Computed values

Within r2SCAN, calcium hopping between interstitial positions in bixbyite In2O3 (doubly positive) (remark: this method missed its lab check) is found to have a three-dimensional diffusion barrier of 1.43 eV. Within RPA+ on r²SCAN's orbitals, manganese hopping between interstitial positions in 3C-SiC (doubly positive, unpaired electrons: 5) (remark: this method missed its lab check) is found to have a three-dimensional diffusion barrier of 2.66 eV. Within r2SCAN, nickel hopping between interstitial positions in zinc-blende GaP (space group F-43m, no. 216) (net charge 0) is found to have a three-dimensional migration energy of 0.66 eV. Au migration by the vacancy mechanism in Mo (space group Im-3m) (bcc, on Mo's site, paired with a vacancy of Mo) was studied in r2SCAN, where its three-dimensional migration energy equals 1.52 eV, its highest saddle-point energy for solute jumps equals 0.69 eV, its activation energy for diffusion (Ea) equals 3.89 eV, its E_form(vacancy) equals 3.07 eV and its solute-vacancy binding energy (positive when binding is favorable) equals 0.70 eV. Antimony hopping between interstitial positions in θ-Al2O3 (space group C2/m, no. 12) (net charge +5) was studied in HSE06, where its migration barrier height along [0 1 0] equals 2.80 eV. Within r2SCAN, lithium hopping between interstitial positions in zinc-blende GaSb (singly positive) is found to have a three-dimensional diffusion barrier of 0.40 eV. Within r2SCAN, Ti migration by the vacancy mechanism in Rh (space group Fm-3m) (fcc, on Rh's site, paired with a vacancy of Rh) is found to have a three-dimensional migration energy of 1.81 eV, a highest saddle-point energy for solute jumps of 1.07 eV, an activation energy for diffusion (Ea) of 3.70 eV, an E_form(vacancy) of 1.81 eV and a solute-vacancy binding energy (positive when binding is favorable) of -0.08 eV. Calcium hopping between interstitial positions in monoclinic ZrO2 (doubly positive) was studied in RPA+ on r²SCAN's orbitals (remark: this method missed its lab check), where its (-1 0 2) in-plane migration barrier equals 2.25 eV. Beryllium hopping between interstitial positions in fluorite-type CaF2 (space group Fm-3m, no. 225) (doubly positive) was studied in HSE06, where its three-dimensional migration energy equals 0.95 eV. Potassium hopping between interstitial positions in ordered crystalline InGaZnO4 (singly positive) was studied in HSE06 (remark: r2SCAN's barrier changed by -0.36 eV from the smaller supercell to the larger, so it may not be converged in the cell's size; In r2SCAN a form with the displaced host atom further from the guest, or the host further rearranged, lies up to 0.2 eV below the lowest compact form; r2SCAN's value in the smaller cell, where this and the later corrections are taken, differs from the larger cell's by 0.36 eV; this method missed its lab check), where its E_mig for diffusion along [0 1 0] equals 0.99 eV. Fluorine hopping between interstitial positions in rock-salt MgO (space group Fm-3m, no. 225) (singly positive) was studied in r2SCAN (remark: At the highest saddle the closed shell isn't the lowest electronic state), where its three-dimensional migration energy equals 2.46 eV. Within RPA+ on HSE06's orbitals, hydrogen hopping between interstitial positions in ordered ferroelectric HfZrO4 (singly negative) (remark: this method missed its lab check) is found to have an E_mig for diffusion along [0 0 1] of 0.76 eV. Within HSE06, indium hopping between interstitial positions in garnet Y3Al5O12 (space group Ia-3d, no. 230) (triply positive) is found to have a three-dimensional migration energy of 1.33 eV. Tantalum hopping between interstitial positions in wurtzite BeO (space group P63mc, no. 186) (net charge +5) was studied in HSE06 (remark: r2SCAN's barrier changed by +0.32 eV from the smaller supercell to the larger, so it may not be converged in the cell's size; In r2SCAN another form that isn't compact lies up to 0.2 eV below the one that the barrier counts from), where its energy barrier for migration within the (0 0 1) plane equals 2.12 eV. Chromium hopping between interstitial positions in rhombohedral Ta2VCr3 (space group R-3m, no. 166) (path: the easiest) was studied in r²SCAN on a learned potential's paths, where its activation energy for migration equals 0.45 eV. Within HSE06, diffusion of oxygen-site nitrogen via oxygen vacancies in zircon-type HfSiO4 (singly negative) (remark: At the highest saddle the closed shell isn't the lowest electronic state; this method missed its lab check) is found to have an E_mig for diffusion along [0 1 0] of 4.20 eV. Within HSE06, Pt migration by the interstitial mechanism in BN (zinc-blende, charge 0) (remark: this method missed its lab check) is found to have a three-dimensional diffusion barrier of 4.15 eV. Within r²SCAN on a learned potential's paths, vacancy-mediated aluminum self-diffusion in tetragonal CePdAl3 (path: the easiest) is found to have an activation energy for migration of 0.47 eV. Within RPA+ on r²SCAN's orbitals, chlorine hopping between interstitial positions in β-Ga2O3 (singly positive) (remark: this method missed its lab check) is found to have an E_mig for diffusion along [0 1 0] of 0.37 eV. F migration by the vacancy mechanism in SnO2 (rutile, on O's site, paired with a vacancy of O, charge +1) was studied in r2SCAN (remark: The lowest form has the vacancy as far from the guest as the definition allows, so they may repel, and be kept together only by the definition; In r2SCAN, at the highest saddle, a mostly filled level lies 0.13 eV above the host's conduction edge, so with that method's gap the defect may not hold this charge there; this method missed its lab check), where its three-dimensional diffusion barrier equals 2.57 eV. Within r2SCAN, V migration by the interstitial mechanism in ZnS (zinc-blende, charge +2, unpaired electrons: 3) (remark: By the program's test, r2SCAN's top is a crossing of two electronic states, and not a smooth saddle; this method missed its lab check) is found to have a three-dimensional diffusion barrier of 1.64 eV. Within RPA+ on r²SCAN's orbitals, phosphorus hopping between interstitial positions in zinc-blende CdTe (singly positive) (remark: At the highest saddle the closed shell isn't the lowest electronic state; r2SCAN's gap at that k-point is only 0.16 eV in one structure, and the RPA is unsure at small gaps; this method missed its lab check) is found to have a three-dimensional diffusion barrier of 0.67 eV. Within HSE06 on a learned potential's paths, vacancy-mediated zinc self-diffusion in monoclinic Ba2ZnO3 (space group C2/c, no. 15) (ion charge: 2, path: the easiest) is found to have an activation energy for migration of 3.33 eV. Within HSE06, bromine hopping between interstitial positions in wurtzite AlN (space group P63mc, no. 186) (singly positive) (remark: In r2SCAN another form that isn't compact lies up to 0.2 eV below the one that the barrier counts from) is found to have a three-dimensional migration energy of 1.74 eV.